First-principles data

CoAg3C6N6 [P-31m, no. 162], point defect N_C⁰, 32-atom cell | r²SCAN | average outward movement of the atoms coordinating the defect site: 0.180 Å | largest displacement magnitude among host-lattice atoms: 0.385 Å
HfZrS2Te2 [P2/m, no. 10] | r2SCAN+D3(BJ) | E_form: -1.4 eV atom⁻¹
Al6P5Sb [C2, no. 5] | PBEsol+D3(BJ) (remark: doubtful) | hole effective mass (harmonic mean over directions): 0.317 m_0
1T-PtS2 [P-3m1], Fe substituting for Pt, 1 in 9 | HSE06 (remark: doubtful: the moment doesn't fit the electron count, so bands are partly filled on this k-mesh) | calculated max. energy gap near EF: 0.801 eV | calculated E_LUMO − E_HOMO: 0.000 eV | cell spin magnetic moment: 1 μ_B | maximum atom-resolved spin moment: 1.187 μ_B [experiment: undoped PtS2 (P-3m1): band gap 0.95 eV]
Zr3In [P63/mmc, no. 194] | PBEsol | E_form: -0.3 eV atom⁻¹
Ni9Hf4Ti5 [P31m, no. 157] | r²SCAN | magnetization M: 0.1 μB per atom
Tl2O2ClBr [Pmm2, no. 25], freestanding sheet, 2 layers | SevenNet-0+D3(BJ) (machine-learned potential) | energy of cleavage: 0.2 J m⁻²
TiVRuSn [F-43m], (110) surface, 11.1 Å film | HSE12s (remark: doubtful: it includes the strain energy of another functional's geometry) | specific surface energy: 2.1 J m⁻²
MnAl (manganese aluminum) [P4/mmm, no. 123], point defect Sb_Al, 1 in 16 | r²SCAN (remark: doubtful) | cell spin magnetic moment: 40.37 μ_B
beta-arsenic tritelluride, point defect Ag_Te (3-fold site), 1 in 21 | r2SCAN+D3(BJ) | unit-cell edge length a: 4.058 Å | c-axis length: 28.97 Å | mean distance between the dopant and its 3 nearest neighbours: 2.773 Å | change in cell volume per atom: -2.056 %
Au10Zn2Bi [P-1, no. 2], point defect V_Zn⁰, 26-atom cell | PBEsol | density of states N(E) averaged over approximately EF ± 0.4 eV: 0.367 states/eV per atom
pyrite-type palladium pernitride, point defect Lu_Pd, 1 in 8 | r²SCAN (remark: doubtful) | substitution energy: -3.5 eV
Heusler NbCo2Al [Fm-3m], Zr substituting for Nb, 1 in 8 | r²SCAN | density of states N(E) averaged over approximately EF ± 0.4 eV: 0.295 states/eV per atom | spin polarisation of the electronic states near the Fermi level: 84.64 % | cell spin magnetic moment: 15 μ_B | maximum atom-resolved spin moment: 1.165 μ_B
OsGa2 [Fddd], (001) surface, 4.3 Å film | PBEsol | specific surface energy: 2.0 J m⁻²
Ni2AuCu [P4mm], (110) surface, 3.8 Å film | HSE06 (remark: doubtful) | magnetization M: 0.5 μB per atom
Ca3As2P [P-62m, no. 189], point defect V_P⁰, 36-atom cell, from the pure elements | PET-OMat-S (machine-learned potential) | energy of formation: 1.8 eV